DFT results

Task: estimate the PBEsol result for Fe substituting for Mg in MgCu2O3 (Pmmn) (1 in 8).
Answer: spin polarization around the Fermi energy -10.39 %, total spin magnetic moment of the cell 4.077 μB and maximum local spin moment 3.565 μB

Task: estimate the HSE06 result for the hexagonal TaFeB4 (11-20) surface (P6/mmm) (4.6 Å film).
Answer: spin polarization around the Fermi energy -2.51 % and maximum local spin moment 2.647 μB

Q: What does HSE12s give for the tetragonal Mg4MnPd5 (110) surface (P4/mmm) (8.5 Å film) (remark: not the ground state)?
A: The spin polarization around the Fermi energy is -3.81 % and the maximum local spin moment is 4.663 μB.

Task: estimate the r2SCAN result for Zr substituting for Ti in rhombohedral TiBiAl2O6 (R3) (1 in 4).
Answer: spin polarization around the Fermi energy 95.11 %, total spin magnetic moment of the cell 4 μB and maximum local spin moment 1.005 μB

Task: estimate the r2SCAN result for neutral Ni on the Mg site (site 1 of 3) in orthorhombic Mg5Pt6Ni (Immm) (36-atom cell).
Answer: spin polarization around the Fermi energy -37.53 %, total spin magnetic moment of the cell 3.947 μB and maximum local spin moment 0.954 μB

Task: estimate the HSE06 result for Zr substituting for Sc (next to 1 Co and 7 Ir) in Sc3Ir2Co (P-3m1) (16.7% Zr) (remark: doubtful: the average over energy may be far from the value at the Fermi level itself, and can even change the other way).
Answer: spin polarization around the Fermi energy 34.74 %

Task: estimate the r2SCAN result for trigonal Y6CuBi2 (P31m).
Answer: spin polarization around the Fermi energy 8.88 % and maximum local spin moment 0.550 μB

Task: estimate the PBEsol result for Cd substituting for Al in tetragonal TiFe2Al (P4/mmm) (25% Cd) (remark: doubtful: the average over energy may be far from the value at the Fermi level itself, and can even change the other way).
Answer: spin polarization around the Fermi energy -49.30 %

Task: estimate the r2SCAN result for Ru substituting for Fe (site 1 of 4) in rhombohedral Mn3Fe4 (R3m) (25% Ru) (remark: not the ground state; doubtful).
Answer: spin polarization around the Fermi energy -0.82 %, total spin magnetic moment of the cell 11.51 μB and maximum local spin moment 3.577 μB

Task: estimate the PBEsol result for the monoclinic CrCo5 (010) surface (Cm) (7.4 Å film) (remark: doubtful: the cells may be in different spin or electronic states, so their differences needn't come from the stated change).
Answer: spin polarization around the Fermi energy -42.82 % and maximum local spin moment 2.781 μB

Q: What does r²SCAN+rVV10 give for a neutral Y vacancy in Y4FeGa12 (Im-3m) (34-atom cell)?
A: The spin polarization around the Fermi energy is -12.99 % and the maximum local spin moment is 2.400 μB.

Q: What does r2SCAN give for Al substituting for Ga in hexagonal VNiGa (P-6m2) (1 in 12) (remark: doubtful)?
A: The spin polarization around the Fermi energy is 20.54 % and the maximum local spin moment is 1.695 μB.